Computed values

Ca8PtN4 [F-43m] by DFT (r2SCAN) -> mean electron effective mass 1.80 m_e
YbCN3H3 [P6_3/m] by DFT (r2SCAN) -> mean Bader charge (Yb) 1.64 e, mean Bader charge (C) 1.55 e, mean Bader charge (N) -1.38 e, mean Bader charge (H) 0.31 e